β-Ga2O3 (C2/m), Li on Ga's site, charge -1, spin 1/2, on the Ga site with 4 O at a mean 1.84 Å, about Cs symmetry, nucleus: Ga with 4 O at 1.78 to 1.88 Å, 3.48 Å from the atom with the most spin, mean of 2 alike; PBEsol on HSE06 geometries (remark: the isotropic part lacks core polarization); A_iso(⁶⁹Ga): -17.2 MHz; Ga-69 dipolar hyperfine constant A_dip (A∥ = A_iso + 2A_dip): 0.12 MHz